Relaxed structures from a DFT study of Zr at the coincidence interface of Mo(110) with β-Si3N4(0001)

They can include metastable forms and reference structures, such as a clean host or a free molecule. Learned potentials proposed many of the starting structures, and made any amorphous part.

A slab (Mo90N64Si48Zr), relaxed in r2SCAN with the first 43 atoms held:
203
Lattice="0 7.7175 0 -13.6428 0 0 0 0 36.51" pbc="T T F"
N -2.222 1.028 15.489
N -11.529 1.501 15.456
N -6.637 1.457 15.515
Si -1.19 2.458 15.539
N -9.056 4.964 15.523
N -4.761 5.199 15.489
N -13.46 5.405 15.544
Si -8.401 1.648 15.637
Si -4.013 3.615 15.604
N -2.261 3.849 15.639
Si -1.586 5.47 15.646
Si -10.848 7.625 15.613
Si -7.99 6.339 15.655
N -9.079 0.025 15.752
Si -12.052 2.371 16.849
Si -2.784 0.249 16.934
Si -5.623 1.343 16.92
N -0.108 2.521 16.851
Si -5.175 6.053 16.932
N -4.514 7.683 16.855
N -8.998 2.539 17.006
N -4.45 2.666 16.996
N -11.335 4.028 17.02
Si -9.538 4.213 17.011
Si -12.49 5.491 16.966
N -6.906 6.341 17.044
N -11.491 6.929 17.059
N -2.11 6.243 17.164
Mo -10.009 7.399 18.808
Mo -0.08 2.378 18.908
Mo -10.734 2.497 18.911
Mo -8.019 2.453 18.875
Mo -2.741 2.455 18.899
Mo -0.84 5.131 18.929
Mo -3.559 5.167 18.913
Mo -12.633 7.645 18.93
Mo -7.268 7.608 18.887
Mo -5.392 2.706 18.978
Mo -6.336 5.132 18.998
Mo -1.684 7.586 19.049
Mo -4.545 7.692 19.109
Mo -11.815 4.852 19.179
Mo -9.018 5.067 19.243
Zr -6.616 4.055 6.116
N -2.123 7.633 6.649
Si -4.074 3.68 6.748
N -2.389 4.291 6.66
N -9.081 7.684 6.742
Si -7.944 6.211 6.824
N -11.521 1.424 6.879
N -6.758 1.906 6.948
N -8.681 4.646 6.989
N -5.166 5.062 7.042
Si -1.718 6.058 7.058
Si -10.755 0.046 7.175
Si -8.32 1.43 7.239
N -0.088 5.211 7.155
Si -0.945 3.744 7.298
N -4.657 0.04 8.172
Si -2.861 0.065 8.201
Si -12.079 2.275 8.216
N -11.381 3.913 8.203
Si -5.602 1.512 8.253
N -0.229 2.56 8.277
N -4.403 2.782 8.311
Si -9.598 4.037 8.298
Si -5.385 6.172 8.338
Si -12.458 5.296 8.364
N -7.114 6.483 8.403
N -11.346 6.674 8.355
N -9.039 2.362 8.454
N -2.329 6.199 8.664
N -2.284 0.978 9.675
N -11.69 1.424 9.742
Si -1.255 2.367 9.735
Si -4.032 3.683 9.738
N -2.239 3.811 9.739
N -9.145 0.022 9.819
N -6.611 1.526 9.759
N -9.117 4.88 9.78
N -4.876 5.251 9.771
N -13.415 5.357 9.848
Si -8.088 6.32 9.813
Si -10.902 7.569 9.845
Si -8.38 1.617 9.889
Si -1.565 5.43 9.918
N -4.575 0.002 11.17
Si -2.806 0.172 11.159
Si -5.598 1.442 11.191
Si -12.138 2.28 11.184
N -0.255 2.398 11.18
N -4.526 2.841 11.206
N -11.4 3.885 11.217
Si -9.638 4.078 11.238
Si -5.315 6.11 11.211
N -8.877 2.485 11.29
Si -12.436 5.308 11.272
N -7.085 6.31 11.255
N -2.054 6.301 11.33
N -11.378 6.722 11.277
N -2.29 1.019 12.617
N -11.61 1.448 12.628
N -6.596 1.472 12.647
Si -1.24 2.434 12.633
N -4.82 5.253 12.65
N -9.09 0.037 12.742
Si -8.358 1.641 12.726
Si -4.036 3.668 12.665
N -2.273 3.859 12.683
N -9.116 4.92 12.676
N -13.426 5.337 12.712
Si -8.048 6.327 12.716
Si -10.847 7.578 12.711
Si -1.558 5.466 12.751
Si -12.106 2.322 14.047
N -4.564 0 14.103
Si -2.803 0.192 14.069
Si -5.605 1.428 14.085
N -0.227 2.445 14.057
N -4.522 2.811 14.112
N -11.381 3.93 14.143
Si -9.607 4.091 14.129
Si -12.423 5.35 14.133
Si -5.285 6.102 14.093
N -8.86 2.489 14.157
N -7.045 6.315 14.151
N -2.077 6.306 14.18
N -11.359 6.757 14.164
Mo -11.741 1.155 21.085
Mo -9.005 1.198 21.109
Mo -1.759 3.773 21.105
Mo -13.568 6.315 21.148
Mo -6.294 1.237 21.183
Mo -3.562 1.242 21.162
Mo -0.847 1.19 21.208
Mo -12.669 3.707 21.193
Mo -7.19 3.766 21.232
Mo -4.475 3.81 21.184
Mo -10.841 6.344 21.192
Mo -2.662 6.335 21.178
Mo -8.093 6.41 21.231
Mo -5.404 6.357 21.187
Mo -9.902 3.722 21.252
Mo -13.573 2.458 23.393
Mo -10.84 2.462 23.404
Mo -8.107 2.473 23.421
Mo -5.373 2.486 23.407
Mo -2.656 2.492 23.402
Mo -11.759 5.048 23.409
Mo -0.836 5.045 23.393
Mo -9.029 5.057 23.43
Mo -6.299 5.053 23.419
Mo -3.565 5.061 23.401
Mo -12.655 7.612 23.406
Mo -9.943 7.63 23.398
Mo -7.205 7.636 23.399
Mo -4.473 7.634 23.413
Mo -1.748 7.626 23.392
Mo -11.755 1.186 25.628
Mo -9.024 1.19 25.642
Mo -6.295 1.195 25.641
Mo -3.563 1.193 25.629
Mo -0.837 1.19 25.624
Mo -12.662 3.759 25.631
Mo -9.936 3.76 25.634
Mo -7.203 3.764 25.643
Mo -4.474 3.767 25.641
Mo -1.746 3.762 25.626
Mo -13.575 6.334 25.629
Mo -10.844 6.336 25.643
Mo -8.117 6.34 25.645
Mo -5.384 6.344 25.639
Mo -2.654 6.336 25.632
Mo -13.573 2.473 27.87
Mo -10.845 2.477 27.878
Mo -8.118 2.475 27.879
Mo -5.383 2.474 27.878
Mo -2.655 2.473 27.872
Mo -11.756 5.046 27.873
Mo -6.295 5.047 27.88
Mo -3.566 5.046 27.874
Mo -0.838 5.046 27.874
Mo -9.024 5.05 27.882
Mo -12.665 7.62 27.874
Mo -9.938 7.62 27.877
Mo -7.206 7.622 27.88
Mo -4.477 7.618 27.877
Mo -1.749 7.619 27.874
Mo -11.759 1.187 30.003
Mo -9.028 1.188 30.005
Mo -6.296 1.185 30.003
Mo -3.564 1.187 30.005
Mo -0.84 1.188 30.003
Mo -12.663 3.76 30.004
Mo -9.94 3.758 30.004
Mo -7.205 3.76 30.004
Mo -4.473 3.759 30.002
Mo -1.745 3.76 29.999
Mo -13.575 6.33 30.002
Mo -10.846 6.334 30.006
Mo -8.12 6.33 30.004
Mo -5.386 6.332 30.003
Mo -2.658 6.333 30.001

A slab (Mo89N64Si48Zr), relaxed in r2SCAN with the first 43 atoms held:
202
Lattice="0 7.7175 0 -13.6428 0 0 0 0 36.51" pbc="T T F"
N -2.222 1.028 15.489
N -11.529 1.501 15.456
N -6.637 1.457 15.515
Si -1.19 2.458 15.539
N -9.056 4.964 15.523
N -4.761 5.199 15.489
N -13.46 5.405 15.544
Si -8.401 1.648 15.637
Si -4.013 3.615 15.604
N -2.261 3.849 15.639
Si -1.586 5.47 15.646
Si -10.848 7.625 15.613
Si -7.99 6.339 15.655
N -9.079 0.025 15.752
Si -12.052 2.371 16.849
Si -2.784 0.249 16.934
Si -5.623 1.343 16.92
N -0.108 2.521 16.851
Si -5.175 6.053 16.932
N -4.514 7.683 16.855
N -8.998 2.539 17.006
N -4.45 2.666 16.996
N -11.335 4.028 17.02
Si -9.538 4.213 17.011
Si -12.49 5.491 16.966
N -6.906 6.341 17.044
N -11.491 6.929 17.059
N -2.11 6.243 17.164
Mo -10.009 7.399 18.808
Mo -0.08 2.378 18.908
Mo -10.734 2.497 18.911
Mo -8.019 2.453 18.875
Mo -2.741 2.455 18.899
Mo -0.84 5.131 18.929
Mo -3.559 5.167 18.913
Mo -12.633 7.645 18.93
Mo -7.268 7.608 18.887
Mo -5.392 2.706 18.978
Mo -6.336 5.132 18.998
Mo -1.684 7.586 19.049
Mo -4.545 7.692 19.109
Mo -11.815 4.852 19.179
Mo -9.018 5.067 19.243
N -2.362 4.242 6.618
N -9.1 0.045 6.715
N -2.052 7.691 6.694
N -11.546 1.458 6.889
N -6.644 1.482 6.898
N -9.165 4.96 6.915
N -4.967 5.292 6.873
Si -10.79 0.071 7.144
Si -8.222 1.502 7.147
Si -3.991 4.043 7.108
N -0.078 5.205 7.149
Si -1.654 6.111 7.054
Si -8.285 6.277 7.158
Si -0.917 3.73 7.288
Si -2.847 0.057 8.229
Si -5.604 1.476 8.223
Si -12.089 2.286 8.241
N -4.614 0.045 8.262
N -0.238 2.561 8.294
N -4.425 2.84 8.276
N -11.419 3.913 8.267
Si -9.65 4.095 8.27
Si -5.342 6.152 8.251
N -8.939 2.463 8.367
Si -12.457 5.311 8.377
N -7.115 6.39 8.387
N -11.382 6.715 8.353
N -2.303 6.177 8.648
N -2.278 0.975 9.692
Si -1.26 2.367 9.749
N -9.127 0.043 9.771
N -11.673 1.441 9.754
N -6.59 1.529 9.76
Si -8.352 1.659 9.828
Si -4.051 3.687 9.781
N -2.256 3.806 9.758
N -9.134 4.896 9.793
N -4.886 5.247 9.762
Si -8.088 6.315 9.846
Si -10.896 7.585 9.836
N -13.421 5.363 9.856
Si -1.564 5.424 9.925
Si -2.81 0.172 11.172
Si -5.605 1.431 11.193
Si -12.132 2.29 11.194
N -0.253 2.404 11.187
N -4.527 2.828 11.218
N -11.401 3.893 11.236
Si -9.639 4.078 11.238
Si -5.306 6.111 11.201
N -4.573 7.717 11.194
N -8.872 2.487 11.26
Si -12.433 5.317 11.275
N -7.078 6.315 11.261
N -2.062 6.297 11.331
N -11.371 6.731 11.27
N -2.287 1.02 12.624
N -11.608 1.452 12.633
N -6.599 1.47 12.648
Si -1.237 2.435 12.639
N -4.821 5.248 12.647
N -9.09 0.037 12.729
Si -8.36 1.644 12.706
Si -4.034 3.667 12.674
N -2.272 3.858 12.688
N -9.11 4.918 12.678
N -13.426 5.346 12.714
Si -8.049 6.328 12.721
Si -10.847 7.582 12.709
Si -1.558 5.467 12.753
Si -2.805 0.191 14.073
Si -5.609 1.425 14.085
Si -12.104 2.325 14.05
N -0.225 2.447 14.06
N -8.861 2.486 14.148
N -4.523 2.809 14.115
N -11.38 3.932 14.148
Si -9.605 4.089 14.128
Si -12.422 5.352 14.134
Si -5.284 6.101 14.091
N -4.565 7.717 14.107
N -7.044 6.316 14.152
N -2.079 6.306 14.182
N -11.357 6.759 14.163
Mo -11.743 1.155 21.083
Mo -9.004 1.2 21.111
Mo -1.762 3.774 21.106
Mo -13.573 6.316 21.148
Mo -6.294 1.238 21.182
Mo -3.566 1.244 21.164
Mo -0.849 1.191 21.204
Mo -12.671 3.708 21.191
Mo -9.903 3.723 21.248
Mo -7.19 3.767 21.234
Mo -4.478 3.812 21.183
Mo -10.84 6.345 21.191
Mo -2.665 6.338 21.178
Mo -8.093 6.411 21.231
Mo -5.405 6.358 21.189
Mo -13.577 2.462 23.39
Mo -10.84 2.465 23.4
Mo -8.109 2.473 23.417
Mo -5.376 2.489 23.417
Mo -2.659 2.498 23.398
Mo -0.839 5.049 23.389
Mo -11.761 5.05 23.404
Mo -9.027 5.06 23.432
Mo -6.3 5.057 23.425
Mo -3.57 5.064 23.404
Mo -12.658 7.617 23.401
Mo -9.945 7.632 23.395
Mo -7.205 7.638 23.404
Mo -4.477 7.636 23.419
Mo -1.755 7.63 23.393
Mo -11.759 1.192 25.619
Mo -9.019 1.198 25.643
Mo -6.3 1.202 25.646
Mo -3.57 1.192 25.639
Mo -0.841 1.195 25.617
Mo -12.663 3.764 25.621
Mo -9.937 3.766 25.627
Mo -4.474 3.771 25.646
Mo -1.756 3.764 25.629
Mo -13.579 6.338 25.619
Mo -10.845 6.343 25.633
Mo -8.118 6.348 25.647
Mo -5.386 6.349 25.647
Mo -2.658 6.338 25.634
Mo -7.202 3.776 25.651
Mo -13.576 2.485 27.859
Mo -10.848 2.478 27.867
Mo -8.132 2.478 27.867
Mo -5.386 2.481 27.874
Mo -2.647 2.485 27.861
Mo -6.304 5.044 27.882
Mo -0.836 5.049 27.854
Mo -11.762 5.054 27.858
Mo -9.036 5.053 27.873
Mo -3.585 5.068 27.902
Mo -12.665 7.626 27.859
Mo -9.945 7.631 27.858
Mo -7.193 7.614 27.909
Mo -4.474 7.635 27.878
Mo -1.745 7.629 27.865
Mo -11.76 1.183 29.99
Mo -9.048 1.196 30.015
Mo -3.561 1.202 29.994
Mo -0.828 1.217 29.992
Mo -6.345 1.265 30.009
Mo -9.955 3.745 29.994
Mo -4.43 3.699 30.009
Mo -12.666 3.78 29.992
Mo -7.213 3.761 29.993
Mo -1.731 3.77 30.008
Mo -13.573 6.345 29.994
Mo -10.855 6.336 29.999
Mo -8.222 6.338 30.008
Mo -2.561 6.342 30.004
Zr -5.388 6.34 30.353

A slab (Mo90N64Si48Zr), relaxed in r2SCAN with the first 43 atoms held:
203
Lattice="0 7.7175 0 -13.6428 0 0 0 0 36.51" pbc="T T F"
N -2.222 1.028 15.489
N -11.529 1.501 15.456
N -6.637 1.457 15.515
Si -1.19 2.458 15.539
N -9.056 4.964 15.523
N -4.761 5.199 15.489
N -13.46 5.405 15.544
Si -8.401 1.648 15.637
Si -4.013 3.615 15.604
N -2.261 3.849 15.639
Si -1.586 5.47 15.646
Si -10.848 7.625 15.613
Si -7.99 6.339 15.655
N -9.079 0.025 15.752
Si -12.052 2.371 16.849
Si -2.784 0.249 16.934
Si -5.623 1.343 16.92
N -0.108 2.521 16.851
Si -5.175 6.053 16.932
N -4.514 7.683 16.855
N -8.998 2.539 17.006
N -4.45 2.666 16.996
N -11.335 4.028 17.02
Si -9.538 4.213 17.011
Si -12.49 5.491 16.966
N -6.906 6.341 17.044
N -11.491 6.929 17.059
N -2.11 6.243 17.164
Mo -10.009 7.399 18.808
Mo -0.08 2.378 18.908
Mo -10.734 2.497 18.911
Mo -8.019 2.453 18.875
Mo -2.741 2.455 18.899
Mo -0.84 5.131 18.929
Mo -3.559 5.167 18.913
Mo -12.633 7.645 18.93
Mo -7.268 7.608 18.887
Mo -5.392 2.706 18.978
Mo -6.336 5.132 18.998
Mo -1.684 7.586 19.049
Mo -4.545 7.692 19.109
Mo -11.815 4.852 19.179
Mo -9.018 5.067 19.243
Zr -0.007 0.992 6.384
N -2.327 4.291 6.612
N -9.218 0.074 6.692
Si -11.108 7.55 6.741
Si -0.715 3.547 6.752
N -4.923 5.32 6.849
N -1.773 7.641 6.821
N -6.713 1.472 6.916
N -9.174 4.971 6.925
N -11.726 1.432 7.035
Si -3.954 4.065 7.101
N -0.05 5.153 7.122
Si -1.63 5.891 7.144
Si -8.305 1.461 7.157
Si -8.38 6.35 7.15
N -4.587 0.055 8.201
Si -5.631 1.487 8.199
N -0.246 2.447 8.233
N -4.423 2.846 8.247
Si -5.373 6.153 8.22
Si -2.841 0.04 8.321
N -11.409 3.944 8.314
Si -9.636 4.118 8.283
N -11.473 6.742 8.346
Si -12.038 2.354 8.393
N -8.987 2.464 8.372
Si -12.476 5.319 8.373
N -7.135 6.407 8.353
N -2.324 6.16 8.668
N -2.267 0.971 9.704
N -6.592 1.528 9.748
Si -1.256 2.39 9.724
N -4.903 5.252 9.739
N -9.124 0.036 9.76
N -11.629 1.455 9.812
Si -8.37 1.654 9.818
Si -4.066 3.685 9.772
N -2.286 3.792 9.791
N -9.122 4.902 9.802
Si -8.084 6.324 9.834
Si -10.899 7.568 9.774
N -13.45 5.322 9.858
Si -1.577 5.381 9.948
N -4.572 0 11.175
Si -2.812 0.168 11.194
Si -5.614 1.432 11.186
Si -12.126 2.294 11.231
N -0.253 2.41 11.177
N -4.541 2.83 11.212
Si -9.635 4.081 11.241
Si -5.314 6.11 11.192
N -11.378 6.737 11.25
N -8.87 2.488 11.259
N -11.401 3.899 11.252
Si -12.436 5.324 11.269
N -7.076 6.321 11.254
N -2.068 6.293 11.335
N -2.287 1.023 12.628
N -6.601 1.465 12.645
Si -1.237 2.441 12.634
N -4.822 5.25 12.638
N -9.093 0.035 12.724
N -11.61 1.449 12.653
Si -8.364 1.642 12.703
Si -4.038 3.668 12.67
N -2.275 3.859 12.695
N -9.106 4.918 12.681
N -13.428 5.349 12.714
Si -8.05 6.33 12.716
Si -10.851 7.575 12.694
Si -1.558 5.466 12.76
Si -2.806 0.192 14.078
Si -5.612 1.425 14.083
Si -12.105 2.327 14.06
N -0.227 2.449 14.059
N -8.86 2.485 14.148
N -4.525 2.81 14.112
Si -9.605 4.089 14.129
Si -12.42 5.355 14.133
Si -5.286 6.1 14.088
N -4.565 7.717 14.102
N -11.381 3.933 14.152
N -7.044 6.317 14.15
N -2.081 6.308 14.184
N -11.356 6.759 14.159
Mo -11.739 1.159 21.086
Mo -9.002 1.204 21.11
Mo -1.756 3.778 21.105
Mo -13.566 6.32 21.148
Mo -6.292 1.243 21.184
Mo -3.56 1.247 21.162
Mo -0.845 1.196 21.208
Mo -12.666 3.712 21.194
Mo -7.187 3.773 21.232
Mo -4.472 3.816 21.184
Mo -10.838 6.349 21.19
Mo -2.659 6.341 21.179
Mo -8.091 6.416 21.231
Mo -5.401 6.363 21.187
Mo -9.9 3.728 21.253
Mo -13.569 2.469 23.394
Mo -10.835 2.473 23.404
Mo -8.102 2.484 23.422
Mo -5.368 2.497 23.407
Mo -2.651 2.502 23.402
Mo -11.754 5.059 23.41
Mo -9.025 5.068 23.431
Mo -6.295 5.063 23.419
Mo -3.56 5.071 23.401
Mo -0.831 5.055 23.394
Mo -12.65 7.623 23.407
Mo -9.939 7.641 23.399
Mo -7.201 7.647 23.4
Mo -4.468 7.644 23.413
Mo -1.743 7.636 23.392
Mo -11.747 1.202 25.629
Mo -9.016 1.207 25.642
Mo -6.287 1.212 25.641
Mo -3.555 1.21 25.63
Mo -0.829 1.207 25.624
Mo -12.654 3.776 25.632
Mo -9.928 3.777 25.634
Mo -7.195 3.781 25.643
Mo -4.466 3.784 25.641
Mo -1.738 3.778 25.627
Mo -13.567 6.35 25.63
Mo -10.836 6.353 25.643
Mo -8.109 6.357 25.645
Mo -5.376 6.361 25.639
Mo -2.646 6.352 25.633
Mo -13.563 2.493 27.871
Mo -10.836 2.497 27.879
Mo -8.108 2.495 27.88
Mo -5.373 2.494 27.879
Mo -2.645 2.493 27.873
Mo -11.746 5.066 27.874
Mo -9.015 5.07 27.883
Mo -6.286 5.067 27.88
Mo -3.556 5.066 27.875
Mo -0.829 5.066 27.875
Mo -12.655 7.64 27.875
Mo -9.929 7.64 27.878
Mo -7.196 7.642 27.881
Mo -4.467 7.638 27.877
Mo -1.74 7.639 27.874
Mo -11.748 1.211 30.004
Mo -9.017 1.212 30.006
Mo -6.285 1.208 30.003
Mo -3.553 1.211 30.005
Mo -0.828 1.211 30.004
Mo -12.652 3.783 30.005
Mo -9.928 3.781 30.005
Mo -7.193 3.783 30.004
Mo -4.461 3.783 30.003
Mo -1.734 3.783 30
Mo -13.564 6.354 30.002
Mo -10.835 6.357 30.007
Mo -8.108 6.353 30.005
Mo -5.375 6.355 30.004
Mo -2.646 6.357 30.002
